## CN on Co(0001), 0.85 nm² cell
rev-vdW-DF2 results
remark: at best metastable in rev-vdW-DF2
work function (10.6 per nm²): 7.97 eV
mean Bader charge per adsorbate (10.6 per nm²): -0.54 e
work function (11.8 per nm²): 8.27 eV
mean Bader charge per adsorbate (11.8 per nm²): -0.48 e

## NH2-terminated α-cristobalite SiO2(101) (4.9 NH2/nm²), band of the scissor of NH2 bonded to Hf and Si (one mode per cell) at the reacting site after the step N-H* + Hf(NEtMe)4 → N-Hf(NEtMe)3* + HNEtMe, 1.6 nm² cell
rev-vdW-DF2 results
remark: such values missed their lab check in r2SCAN+rVV10; one of several forms of this termination; the product may have lower forms
harmonic wavenumber: 1562 cm-1